Calculated properties

[DD-r2SCANH with spin-orbit coupling] pyrite-type MgTe2 (Pa-3): excess of the least direct gap over the band gap by DD-r2SCANH = 0.00 eV
[DD-r2SCANH with spin-orbit coupling] Ba3Ge2Si2Te (I-42m, No. 121): excess of the least direct gap over the band gap by DD-r2SCANH = 0.00 eV
[DD-r2SCANH with spin-orbit coupling] SnCa4Se4S (C2/m, No. 12): excess of the least direct gap over the band gap by DD-r2SCANH = 0.28 eV
[DD-r2SCANH with spin-orbit coupling] Al3CuPN5 (P21, No. 4): excess of the least direct gap over the band gap by DD-r2SCANH = 0.22 eV
[DD-r2SCANH with spin-orbit coupling] AcKN2H2 (R-3m, No. 166): excess of the least direct gap over the band gap by DD-r2SCANH = 0.10 eV
[DD-r2SCANH with spin-orbit coupling] Al2ZnGeAs4 (I-42m, No. 121): excess of the least direct gap over the band gap by DD-r2SCANH = 0.19 eV
[DD-r2SCANH] Li2CaMgAl2N4 (Pc): excess of the least direct gap over the band gap by DD-r2SCANH = 0.00 eV
[DD-r2SCANH with spin-orbit coupling] ordered GaSb0.5As0.5 (I-42d, No. 122): excess of the least direct gap over the band gap by DD-r2SCANH = 0.00 eV
[DD-r2SCANH with spin-orbit coupling] CuLiNaP (Pmn21, No. 31): excess of the least direct gap over the band gap by DD-r2SCANH = 0.17 eV
[DD-r2SCANH with spin-orbit coupling] CdP2H (P2/c): excess of the least direct gap over the band gap by DD-r2SCANH = 0.18 eV
[DD-r2SCANH with spin-orbit coupling] Al4Ga2O9 (P-3c1, No. 165): excess of the least direct gap over the band gap by DD-r2SCANH = 0.04 eV
[DD-r2SCANH with spin-orbit coupling] W2LuCsO8 (P-3m1, No. 164): excess of the least direct gap over the band gap by DD-r2SCANH = 0.11 eV
[DD-r2SCANH with spin-orbit coupling] GaCuK2As2 (P42/m, No. 84): excess of the least direct gap over the band gap by DD-r2SCANH = 0.37 eV
[DD-r2SCANH with spin-orbit coupling] BaThAlP3 (Cmcm): excess of the least direct gap over the band gap by DD-r2SCANH = 0.17 eV
[DD-r2SCANH with spin-orbit coupling] α-tin(II) tungstate: excess of the least direct gap over the band gap by DD-r2SCANH = 0.02 eV
[DD-r2SCANH with spin-orbit coupling] TaSrNaSiO6 (F-43m, No. 216): excess of the least direct gap over the band gap by DD-r2SCANH = 0.00 eV
[DD-r2SCANH with spin-orbit coupling] Ca2CdS3 (P-3m1): excess of the least direct gap over the band gap by DD-r2SCANH = 0.29 eV
[DD-r2SCANH with spin-orbit coupling] TiTl8O6 (R-3, No. 148): excess of the least direct gap over the band gap by DD-r2SCANH = 0.42 eV
[DD-r2SCANH with spin-orbit coupling] WTl2O6 (P2/c, No. 13): excess of the least direct gap over the band gap by DD-r2SCANH = 0.00 eV
[DD-r2SCANH with spin-orbit coupling] Cu2Li4SbAsS8 (P1, No. 1): excess of the least direct gap over the band gap by DD-r2SCANH = 0.00 eV
[DD-r2SCANH] silicon(IV) oxide (Pm-3m, No. 221): excess of the least direct gap over the band gap by DD-r2SCANH = 0.00 eV
[DD-r2SCANH with spin-orbit coupling] Hg2Ba9Se9 (I4/mmm, No. 139): excess of the least direct gap over the band gap by DD-r2SCANH = 0.86 eV
[DD-r2SCANH with spin-orbit coupling] barium fluorotitanate (R-3m, No. 166): excess of the least direct gap over the band gap by DD-r2SCANH = 0.13 eV
[DD-r2SCANH with spin-orbit coupling] BeZnSiO4 (I-4, No. 82): excess of the least direct gap over the band gap by DD-r2SCANH = 0.38 eV